DFT results

transition-state theory on r2SCAN+rVV10 run on amorphous Zr2Al2O7, reaction Al-O + H2 → Al-H + H-O of one molecule with one Al-O bond, at one 1.73 Å bond picked as typical, with the attacked Al bonded to 4 O, and the leaving O to 2 Al and 1 Zr at angles of 117° and 130° to the bond (remark: not checked against measurements; a learned potential made the glass; other bonds change too; includes the molecule's move from another atom, where it may react more easily; rough, as the saddle's unstable mode wasn't resolved; the attacked bond doesn't fully break; no tunnelling or back reaction) finished: log10 prefactor (s⁻¹, incl. ZPE term, 25 °C) = 13.4, log10 prefactor (s⁻¹, incl. ZPE term, 400 °C) = 13.1, log10 prefactor (s⁻¹, incl. ZPE term, 900 °C) = 12.9